Computed values

| crystal | system | theory | remark | ΔBE(Al 2p3/2) vs. the substrate peak [eV] |
|---|---|---|---|---|
| bare α-Al2O3 (0001) substrate | surface Al atom (bonded to 3 O, and to C of the adsorbate; 0.3 Å above the adsorbate-free surface's top heavy atom) beside intact adsorbed thiophene, coverage 0.73 × 10¹⁴ cm⁻² | PBEsol ΔSCF on r²SCAN+rVV10 geometries | its lab check passed, but had no case like this | -0.07 |